DFT results

Q: What does DFT (PBEsol) give for a lone aluminum adatom at a B step on Al(111) whose edge has silver in every second site (remark: the same calculation in r2SCAN+rVV10 missed its lab check on metal adatoms; the adatom is metastable, as it's lower once it enters or rearranges the surface; the added element's arrangement is assumed)?
A: The adsorption energy of the adatom attached to the step from the lower terrace, free-atom reference (negative = bound) is -3.480 eV.